DFT (r2SCAN) gives La4AgZn [#123] a small-sphere absorption in water over the 400–700 nm range of 19 μm²/μm³ and a small-sphere absorption in water over the 700–1350 nm range of 4.9 μm²/μm³.
DFT (r2SCAN) gives Hf8C5 [#166] a small-sphere absorption in water over the 400–700 nm range of 17 μm²/μm³ and a small-sphere absorption in water over the 700–1350 nm range of 7.4 μm²/μm³.
DFT (r2SCAN) gives Nb6Ru5Cu [#71] a small-sphere absorption in water over the 400–700 nm range of 9.0 μm²/μm³ and a small-sphere absorption in water over the 700–1350 nm range of 4.1 μm²/μm³.
DFT (r2SCAN) gives Pd6AuAl2 [#69] a small-sphere absorption in water over the 400–700 nm range of 22 μm²/μm³ and a small-sphere absorption in water over the 700–1350 nm range of 5.1 μm²/μm³.
DFT (r2SCAN) predicts that Ti2CoPd [P4/mmm] has a small-sphere absorption in water over the 400–700 nm range of 13 μm²/μm³ and a small-sphere absorption in water over the 700–1350 nm range of 7.3 μm²/μm³.
DFT (r2SCAN) predicts that Zr6AlP2 [#189] has a small-sphere absorption in water over the 400–700 nm range of 16 μm²/μm³ and a small-sphere absorption in water over the 700–1350 nm range of 3.2 μm²/μm³.
r2SCAN+rVV10 gives Y8GeBi3Te4 [#166] a small-sphere absorption in water over the 400–700 nm range of 12 μm²/μm³ and a small-sphere absorption in water over the 700–1350 nm range of 11 μm²/μm³.
DFT (r2SCAN) gives NiRu3P4 [#6] a small-sphere absorption in water over the 400–700 nm range of 10 μm²/μm³ and a small-sphere absorption in water over the 700–1350 nm range of 4.2 μm²/μm³.
DFT (r2SCAN) predicts that LaPtAg [Cmcm] has a small-sphere absorption in water over the 400–700 nm range of 17 μm²/μm³ and a small-sphere absorption in water over the 700–1350 nm range of 7.3 μm²/μm³.
DFT (r2SCAN) gives ordered Ta0.25Nb0.75V2 [#156] a small-sphere absorption in water over the 400–700 nm range of 9.5 μm²/μm³ and a small-sphere absorption in water over the 700–1350 nm range of 2.9 μm²/μm³.
DFT (r2SCAN) gives BaPdZnSn2 [#129] a small-sphere absorption in water over the 400–700 nm range of 21 μm²/μm³ and a small-sphere absorption in water over the 700–1350 nm range of 7.0 μm²/μm³.
r2SCAN+rVV10 gives Ta2PtSe4S2 [#12] a small-sphere absorption in water over the 400–700 nm range of 7.8 μm²/μm³ and a small-sphere absorption in water over the 700–1350 nm range of 5.5 μm²/μm³.
DFT (r2SCAN) predicts that Ta5B6 [Cmmm] has a small-sphere absorption in water over the 400–700 nm range of 15 μm²/μm³ and a small-sphere absorption in water over the 700–1350 nm range of 5.1 μm²/μm³.
r2SCAN+rVV10 gives Hf2AsSe2 [#166] a small-sphere absorption in water over the 400–700 nm range of 13 μm²/μm³ and a small-sphere absorption in water over the 700–1350 nm range of 7.8 μm²/μm³.
DFT (r2SCAN) gives Sc4AgAu2Ga [#166] a small-sphere absorption in water over the 400–700 nm range of 20 μm²/μm³ and a small-sphere absorption in water over the 700–1350 nm range of 12 μm²/μm³.
DFT (r2SCAN) gives Ta2RuB2 [#127] a small-sphere absorption in water over the 400–700 nm range of 12 μm²/μm³ and a small-sphere absorption in water over the 700–1350 nm range of 4.0 μm²/μm³.
DFT (r2SCAN) gives Ta3Mo [Immm] a small-sphere absorption in water over the 400–700 nm range of 13 μm²/μm³ and a small-sphere absorption in water over the 700–1350 nm range of 4.6 μm²/μm³.
DFT (r2SCAN) gives LaHfNi4Al2 [#187] a small-sphere absorption in water over the 400–700 nm range of 18 μm²/μm³ and a small-sphere absorption in water over the 700–1350 nm range of 6.6 μm²/μm³.
DFT (r2SCAN) predicts that ZrIrPdGa [#119] has a small-sphere absorption in water over the 400–700 nm range of 10 μm²/μm³ and a small-sphere absorption in water over the 700–1350 nm range of 3.3 μm²/μm³.
DFT (r2SCAN) gives MgMnAu2 [#123] a small-sphere absorption in water over the 400–700 nm range of 17 μm²/μm³ and a small-sphere absorption in water over the 700–1350 nm range of 4.8 μm²/μm³.
DFT (r2SCAN) gives YZr2Zn6 [#191] a small-sphere absorption in water over the 400–700 nm range of 20 μm²/μm³ and a small-sphere absorption in water over the 700–1350 nm range of 6.6 μm²/μm³.
r2SCAN+rVV10 predicts that La4PS3 [#221] has a small-sphere absorption in water over the 400–700 nm range of 19 μm²/μm³ and a small-sphere absorption in water over the 700–1350 nm range of 30 μm²/μm³.
DFT (r2SCAN) gives Sc6Ga2Al [#189] a small-sphere absorption in water over the 400–700 nm range of 21 μm²/μm³ and a small-sphere absorption in water over the 700–1350 nm range of 5.2 μm²/μm³.
DFT (r2SCAN) gives WCr [Pm-3m] a small-sphere absorption in water over the 400–700 nm range of 8.6 μm²/μm³ and a small-sphere absorption in water over the 700–1350 nm range of 3.3 μm²/μm³.
DFT (r2SCAN) gives Zr2PtSi [#38] a small-sphere absorption in water over the 400–700 nm range of 16 μm²/μm³ and a small-sphere absorption in water over the 700–1350 nm range of 5.0 μm²/μm³.
DFT (r2SCAN) gives Ag5Au4In [#12] a small-sphere absorption in water over the 400–700 nm range of 31 μm²/μm³ and a small-sphere absorption in water over the 700–1350 nm range of 1.2 μm²/μm³.
DFT (r2SCAN) gives SrCaGaAl [#38] a small-sphere absorption in water over the 400–700 nm range of 25 μm²/μm³ and a small-sphere absorption in water over the 700–1350 nm range of 8.3 μm²/μm³.
DFT (r2SCAN) gives Ag2CuTeS4 [#82] a small-sphere absorption in water over the 400–700 nm range of 17 μm²/μm³ and a small-sphere absorption in water over the 700–1350 nm range of 3.3 μm²/μm³.
DFT (r2SCAN) gives ordered Cu2Ga0.5Al0.5 [#12] a small-sphere absorption in water over the 400–700 nm range of 19 μm²/μm³ and a small-sphere absorption in water over the 700–1350 nm range of 3.0 μm²/μm³.
DFT (r2SCAN) predicts that Co3Ni [#221] has a small-sphere absorption in water over the 400–700 nm range of 13 μm²/μm³ and a small-sphere absorption in water over the 700–1350 nm range of 3.6 μm²/μm³.
DFT (r2SCAN) predicts that Ag6InGa2 [P-1] has a small-sphere absorption in water over the 400–700 nm range of 13 μm²/μm³ and a small-sphere absorption in water over the 700–1350 nm range of 2.9 μm²/μm³.
DFT (r2SCAN) gives CeMg [P4/mmm] a small-sphere absorption in water over the 400–700 nm range of 20 μm²/μm³ and a small-sphere absorption in water over the 700–1350 nm range of 5.3 μm²/μm³.